Formula, Case, Method, Remark, Result
one bromine atom on suspended defect-free monolayer 1H-WSe₂, -, transition-state theory on rev-vdW-DF2 on r2SCAN+rVV10 geometries, "not checked against measurements; bonds of the sheet break open; new bonds form within the sheet; the atom probably desorbs more easily than it passes; rough, by a factor of ten or more; no tunnelling", "lg(k_cross/s⁻¹) for the barrier through the sheet (from the landing site, 25 °C) -115.9; lg(k_cross/s⁻¹) for the barrier through the sheet (from the landing site, 400 °C) -45.0"
single O atom on free-standing graphene with a 5-7-7-5 (Stone-Wales) defect, -, transition-state theory on r2SCAN+rVV10, "not checked against measurements; bonds of the sheet break open; only between two bound sites, not for getting free; rough, by a factor of ten or more; no tunnelling", "lg(k_cross/s⁻¹) for the barrier through the sheet (from the landing site, 25 °C) -25.3; log10 of the prefactor for crossing the barrier through the sheet in s⁻¹, from where it lands, 25 °C 12.7; lg(k_cross/s⁻¹) for the barrier through the sheet (from the landing site, 400 °C) -4.0; log10 of the prefactor for crossing the barrier through the sheet in s⁻¹, from where it lands, 400 °C 12.9"
one NO molecule on free-standing monolayer h-BN with a ten-atom hole (two fused rings) whose 8 rim atoms each carry one H, "the relaxed defect's two sides differ, and one is called the upper", transition-state theory on HSE06-D3(BJ) on r2SCAN+rVV10 geometries, "not checked against measurements; rough, by a factor of ten or more; no tunnelling", base-10 logarithm of the membrane-crossing rate per opening in s⁻¹ from the gas phase at 1 bar and 25 °C 2.0; base-10 logarithm of the membrane-crossing rate per opening in s⁻¹ from the gas phase at 1 bar and 400 °C 4.4